r²SCAN gives CdZn$_{2}$S$_{3}$ (space group #9) (under 4 GPa pressure) (remark: without LO-TO splitting) a top zone-centre optical mode of 355 cm-1.